First-principles data

1. Al (Fm-3m), cleavage through a sheet of interstitial He in the (111) plane, 3.63 He per nm² or 1 per 4 primitive cells of the plane, neutral cell, cut between atomic planes 2.30 Å apart: r2SCAN+rVV10 on r2SCAN geometries (remark: not checked against measurements; the guests by themselves already part the crystal) segregation energy per He atom from the bulk to the relaxed fracture surface (negative for an embrittler) -3.75 eV, relative change in relaxed work of separation with respect to the pure crystal -99.1 %, ideal work of separation to form two relaxed surfaces 0.021 J/m2